r2SCAN+rVV10 predicts that the P21/c monoclinic phase of Hf₀.₅Zr₀.₅O₂ with Gd dopants on 12.5% of cation sites and Ta co-dopants on 12.5% (σ = 0, single SQS configuration, Hf₁₂Zr₁₂Gd₄Ta₄O₆₄) has a mean BEC of Gd of 3.99 e, a mean BEC of Hf of 5.22 e, a mean BEC of Zr of 5.28 e, a mean BEC of Ta of 6.26 e and a mean BEC of O of -2.61 e. r2SCAN+rVV10 predicts that polar o-Hf₀.₅Zr₀.₅O₂ with 6.25% of the cations replaced by Gd and 1.56% of the O sites left vacant as compensation ((001) thin film under +2% biaxial strain, one quasirandom Hf₁₅Zr₁₅Gd₂O₆₃ supercell) has a mean BEC of Gd of 4.01 e, a mean BEC of Hf of 5.22 e, a mean BEC of Zr of 5.28 e and a mean BEC of O of -2.63 e. r2SCAN+rVV10 predicts that tetragonal P42/nmc ZrO₂ with Gd substituting 6.25% of the cation sites and charge-compensating vacancies on 1.56% of the O sites (polar-phase (001) in-plane lattice, ε_∥ = +3%, this phase in its lowest-energy epitaxial orientation, single quasirandom Zr₃₀Gd₂O₆₃ supercell) (remark: the tetragonal cell is distorted, and is tetragonal only on average) has a mean BEC of Gd of 4.02 e, a mean BEC of Zr of 5.29 e and a mean BEC of O of -2.64 e. r2SCAN+rVV10 predicts that charge-compensated Gd/Ti co-doped polar orthorhombic HfO₂ (Pca2_1) with Gd on 6.25% and Ti on 3.12% of cation sites and vacancies on 1.56% of O sites (σ = 0, single SQS configuration, Hf₂₉Gd₂TiO₆₃) has a mean BEC of Gd of 4.06 e, a mean BEC of Hf of 5.19 e, a mean BEC of Ti of 4.86 e and a mean BEC of O of -2.60 e. r2SCAN+rVV10 predicts that polar o-HfO₂ with 6.25% of the cations replaced by Gd and 1.56% of the O sites left vacant as compensation ((111) thin film under -2% biaxial strain, one quasirandom Hf₃₀Gd₂O₆₃ supercell) has a mean BEC of Gd of 4.04 e, a mean BEC of Hf of 5.17 e and a mean BEC of O of -2.59 e. r2SCAN+rVV10 gives P42/nmc ZrO₂ containing 12.5 cation% Gd, 6.25 cation% Si and compensating vacancies on 3.12% of O sites (σ = 0, single SQS configuration, Zr₂₆Gd₄Si₂O₆₂) (remark: the tetragonal cell is distorted, and is tetragonal only on average) a mean BEC of Gd of 4.05 e, a mean BEC of Zr of 5.35 e, a mean BEC of Si of 3.80 e and a mean BEC of O of -2.63 e. r2SCAN+rVV10 gives Hf₀.₅Zr₀.₅O₂ in the monoclinic P21/c phase, Gd substituting on 6.25% of cation sites and F on 3.12% of anion sites (σ = 0, single SQS configuration, Hf₁₅Zr₁₅Gd₂O₆₂F₂) a mean BEC of Gd of 4.02 e, a mean BEC of Hf of 5.16 e, a mean BEC of Zr of 5.22 e, a mean BEC of O of -2.59 e and a mean BEC of F of -1.54 e. r2SCAN+rVV10 gives P42/nmc ZrO₂ containing 6.25 cation% Gd, 6.25 cation% Sc and compensating vacancies on 3.12% of O sites (σ = 0, single SQS configuration, Zr₂₈Gd₂Sc₂O₆₂) a mean BEC of Gd of 4.06 e, a mean BEC of Zr of 5.39 e, a mean BEC of Sc of 3.95 e and a mean BEC of O of -2.69 e. r2SCAN+rVV10 predicts that the P21/c monoclinic phase of HfO₂ with Gd dopants on 6.25% of cation sites and Ta co-dopants on 6.25% (σ = 0, single SQS configuration, Hf₂₈Gd₂Ta₂O₆₄) has a mean BEC of Gd of 4.00 e, a mean BEC of Hf of 5.16 e, a mean BEC of Ta of 6.21 e and a mean BEC of O of -2.58 e. r2SCAN+rVV10 gives P42/nmc HfO₂ containing 6.25 cation% Gd, 3.12 cation% Ce and compensating vacancies on 1.56% of O sites (σ = 0, single SQS configuration, Hf₂₉Gd₂CeO₆₃) (remark: the tetragonal cell is distorted, and is tetragonal only on average; the cell is held, and may deform if free) a mean BEC of Gd of 4.03 e, a mean BEC of Hf of 5.24 e, a mean BEC of Ce of 5.26 e and a mean BEC of O of -2.62 e.